- Al [Fm-3m], Ru on Al's site: r2SCAN atomic magnetic moment of ruthenium 0 μB, defect relaxation volume -8.3 Å3, shortest Ru-Al interatomic distance 2.76 Å